Computed values

Cu5AuSn2 (Amm2) (+1% biaxial strain in the (010) plane, other dimensions held) was studied in PBEsol, where its average nearest-neighbor distance equals 2.643 Å, its minimum first-shell coordination distance d_min of Cu equals 2.575 Å and its largest Cu–ligand distance in the first coordination shell equals 3.118 Å.

Within r2SCAN, orthorhombic Al₂ZrO₅ (Cmcm, no. 63) (+3% biaxial strain in the (001) plane, other dimensions held) is found to have an average nearest-neighbor distance of 1.927 Å, a minimum first-shell coordination distance d_min of Al of 1.856 Å and a largest Al–ligand distance in the first coordination shell of 2.273 Å.

tetragonal manganese mononitride (I4̄m2, no. 119) (+1.5% biaxial strain in the (001) plane, other dimensions held) was studied in PBE, where its average nearest-neighbor distance equals 1.881 Å, its minimum first-shell coordination distance d_min of Mn equals 1.881 Å and its largest Mn–ligand distance in the first coordination shell equals 1.881 Å.

orthorhombic HfTiGe₂ (Cmmm, no. 65) (on the lattice of HfTiSi2) was studied in PBEsol, where its average nearest-neighbor distance equals 2.629 Å and its avg. NN distance at the Ge site (12 neighbors) equals 2.819 Å.

trigonal AuGaSeTe (P3̄m1, no. 164) was studied in PBE+D3(BJ) (remark: doubtful), where its average nearest-neighbor distance equals 2.561 Å.

hexagonal Ga₂AlN₃ (P6₃mc, no. 186) (+3.38% shear strain between [0001] and [11-20]) was studied in PBEsol, where its average nearest-neighbor distance equals 1.915 Å, its minimum first-shell coordination distance d_min of Al equals 1.897 Å and its largest Al–ligand distance in the first coordination shell equals 1.919 Å.

Within PBEsol, a sheet of tungsten(IV) sulfide (+1.5% biaxial strain in its plane) is found to have an average nearest-neighbor distance of 2.409 Å, a height difference Δz between the highest and lowest atoms of 3.103 Å, a minimum first-shell coordination distance d_min of W of 2.409 Å and a largest W–ligand distance in the first coordination shell of 2.409 Å.

trigonal AgCuSn (P3m1, no. 156) (on the lattice of AgCuAl) was studied in PBEsol, where its average nearest-neighbor distance equals 2.586 Å and its avg. NN distance at the Sn site (12 neighbors) equals 2.776 Å.

Within PBEsol, monoclinic BST 50/50 (Cm, no. 8) (+1% uniaxial strain along [100], other dimensions held) is found to have an average nearest-neighbor distance of 2.055 Å, a minimum first-shell coordination distance d_min of Sr of 2.670 Å and a largest Sr–ligand distance in the first coordination shell of 2.969 Å.

Within PBE, trigonal Al₃N₂As (P3m1, no. 156) (on the lattice of Al3N2P) is found to have an average nearest-neighbor distance of 1.968 Å and an avg. NN distance at the As site (4 neighbors) of 2.344 Å.

tetragonal SrAl₂TiO₆ (P4/mmm, no. 123) (on the lattice of SrAl2ZrO6) was studied in r2SCAN, where its average nearest-neighbor distance equals 1.972 Å and its avg. NN distance at the Ti site (12 neighbors) equals 2.489 Å.

Within r2SCAN, In2Al2P3As (R3m) (on the lattice of In2Ga2P3As) is found to have an average nearest-neighbor distance of 2.442 Å and an avg. NN distance at the Al site (4 neighbors) of 2.423 Å.

trigonal Hf₂CrN₃ (P3̄m1, no. 164) (+4.5% biaxial strain in the (0001) plane, other dimensions held) was studied in PBE, where its average nearest-neighbor distance equals 2.258 Å and its largest Hf–ligand distance in the first coordination shell equals 2.336 Å.

Within PBE, orthorhombic W₂IrNi (Pmmm, no. 47) (on the lattice of W2CoNi) is found to have an average nearest-neighbor distance of 2.623 Å and an avg. NN distance at the Ir site (12 neighbors) of 2.670 Å.

rhombohedral CoAsO₃ (R3c, no. 161) (+3% biaxial strain in the (0001) plane, other dimensions held) was studied in PBEsol, where its average nearest-neighbor distance equals 1.924 Å and its largest O–ligand distance in the first coordination shell equals 1.973 Å.

A sheet of SnSb₂S₂Te₂ (+1% biaxial strain in its plane) was studied in PBE, where its average nearest-neighbor distance equals 2.903 Å, its height difference Δz between the highest and lowest atoms equals 10.25 Å, its minimum first-shell coordination distance d_min of Sn equals 2.948 Å and its largest Sn–ligand distance in the first coordination shell equals 3.268 Å.

Within PBE+D3(BJ), epsilon-indium(II) selenide (-2.4% biaxial strain in the (0001) plane, other dimensions held) is found to have an average nearest-neighbor distance of 2.637 Å, a minimum first-shell coordination distance d_min of In of 2.636 Å and a largest In–ligand distance in the first coordination shell of 2.776 Å.

monoclinic Ga₈Se₇S (Cm, no. 8) (+0.75% shear strain between [100] and [010]) was studied in PBE+D3(BJ), where its average nearest-neighbor distance equals 2.444 Å, its minimum first-shell coordination distance d_min of Ga equals 2.379 Å and its largest Ga–ligand distance in the first coordination shell equals 2.491 Å.

Within PBEsol, a sheet of tungsten(IV) telluride (-1.6% biaxial strain in its plane) is found to have an average nearest-neighbor distance of 2.724 Å, a height difference Δz between the highest and lowest atoms of 4.206 Å, a minimum first-shell coordination distance d_min of W of 2.694 Å and a largest W–ligand distance in the first coordination shell of 2.791 Å.

hexagonal MoSSe (P6₃mc, no. 186) (+2.4% biaxial strain in the (0001) plane, other dimensions held) was studied in PBE+D3(BJ), where its average nearest-neighbor distance equals 2.462 Å, its minimum first-shell coordination distance d_min of Se equals 2.539 Å and its largest Se–ligand distance in the first coordination shell equals 2.539 Å.

Sr2TiSnO6 (P4/mmm) (on the lattice of Sr2PbSnO6) was studied in LDA, where its average nearest-neighbor distance equals 2.183 Å and its avg. NN distance at the Ti site (6 neighbors) equals 2.025 Å.

Within r2SCAN, tetragonal SrSc₂TiO₆ (P4/mmm, no. 123) (on the lattice of SrAl2TiO6) is found to have an average nearest-neighbor distance of 1.969 Å and an avg. NN distance at the Sc site (6 neighbors) of 1.858 Å.

Within r2SCAN, orthorhombic NbTi₂Al₆ (C222, no. 21) (on the lattice of NbW2Al6) is found to have an average nearest-neighbor distance of 2.653 Å and an avg. NN distance at the Ti site (10 neighbors) of 2.754 Å.

tetragonal copper dialuminide (I4/mmm, no. 139) (on the lattice of RuAl2) was studied in PBE, where its average nearest-neighbor distance equals 2.606 Å and its avg. NN distance at the Cu site (14 neighbors) equals 2.803 Å.

Within PBE, rhombohedral W₂Co₃Ag (R3̄m, no. 166) (on the lattice of Ti2Co3Ag) is found to have an average nearest-neighbor distance of 2.558 Å and an avg. NN distance at the W site (16 neighbors) of 2.916 Å.

Within PBEsol, rhombohedral Cd₂SnGeO₆ (R3, no. 146) (on the lattice of Zn2SnGeO6) is found to have an average nearest-neighbor distance of 1.919 Å and an avg. NN distance at the Cd site (3 neighbors) of 2.104 Å.

Within PBEsol, pseudocubic cadmium indium selenide (+2.25% shear strain between [110] and [001]) is found to have an average nearest-neighbor distance of 2.610 Å, a minimum first-shell coordination distance d_min of Cd of 2.635 Å and a largest Cd–ligand distance in the first coordination shell of 2.645 Å.

rhombohedral Li₂NbBiO₆ (R3, no. 146) (+2% biaxial strain in the (0001) plane, other dimensions held) was studied in PBEsol, where its average nearest-neighbor distance equals 1.964 Å, its minimum first-shell coordination distance d_min of O equals 1.848 Å and its largest O–ligand distance in the first coordination shell equals 2.332 Å.

trigonal Co₂NiCu₂ (P3m1, no. 156) (+1.5% uniaxial strain along [0001], other dimensions held) was studied in PBEsol, where its average nearest-neighbor distance equals 2.452 Å, its minimum first-shell coordination distance d_min of Ni equals 2.436 Å and its largest Ni–ligand distance in the first coordination shell equals 2.494 Å.

Within PBEsol, rhombohedral Be₂Zn₃S₄Se (R3m, no. 160) (+2.4% uniaxial strain along [11-20], other dimensions held) is found to have an average nearest-neighbor distance of 2.207 Å, a minimum first-shell coordination distance d_min of Be of 2.088 Å and a largest Be–ligand distance in the first coordination shell of 2.279 Å.

orthorhombic InAg₃O₂ (Cmce, no. 64) (-1.5% biaxial strain in the (100) plane, other dimensions held) was studied in PBEsol, where its average nearest-neighbor distance equals 2.070 Å, its minimum first-shell coordination distance d_min of Ag equals 2.029 Å and its largest Ag–ligand distance in the first coordination shell equals 2.056 Å.

A sheet of AsScS3 was studied in PBE+D3(BJ), where its average nearest-neighbor distance equals 2.388 Å, its height difference Δz between the highest and lowest atoms equals 6.378 Å, its a equals 3.545 Å, its lattice constant b equals 13.61 Å and its avg. NN distance at the As site (3 neighbors) equals 2.397 Å.